Simulation summary

compound  case  theory  remark  result
methylated amorphous SiO2 with 2.8 Si-CH3/nm² and 1.4 OH/nm² (model of SiOCH)  MoCl5 adsorbed on a full inhibitor layer of acetic acid (bound by AcOH + OH* → C2H3O2* + H2O; 0.7 per nm²), 1.45 nm² cell, gas at 10 Pa  transition-state theory on optB88-vdW//r²SCAN+rVV10  not checked against measurements; one patch of a glass that a learned potential made; the slab may have a lower form; with estimated vibrations  base-10 logarithm of the equilibrium fractional coverage of the intact adsorbate at 400 °C, without reactions -8.7
a-Si3N4 surface bearing 4.3 NH2 groups and 4.3 NH groups per nm²  MoO2Cl2 adsorbed on a full inhibitor layer of benzenethiol (bound by PhSH + NH2* → C6H5S* + NH3; 3.4 per nm²), 1.16 nm² cell, gas at 10 Pa  transition-state theory on r²SCAN+rVV10  not checked against measurements; one patch of a glass that a learned potential made; the slab has a lower form; with estimated vibrations  base-10 logarithm of the equilibrium fractional coverage of the intact adsorbate at 400 °C, without reactions -8.9
clean W(110)  bis(tert-butylimido)bis(dimethylamido)molybdenum adsorbed on a full inhibitor layer of bis(dimethylamino)dimethylsilane (bound by SiMe2(NMe2)2 → SiC4H12N* + C2H6N*; 1.3 per nm²), less one molecule per cell,, 1.48 nm² cell, gas at 10 Pa  transition-state theory on rev-vdW-DF2//r²SCAN+rVV10  not checked against measurements; with estimated vibrations  base-10 logarithm of the equilibrium fractional coverage of the intact adsorbate at 250 °C, without reactions -7.8